Computed values

MgZrSe3 in Imma
functional: r2SCAN
density: 4.54 g/cm^3
formation energy with respect to competing phases: 38 meV per atom
crystal binding energy relative to isolated atoms: 4.49 eV atom⁻¹

In2 Ni1 O6 Sn1 in R3
functional: r²SCAN+U
density: 7.02 g/cm^3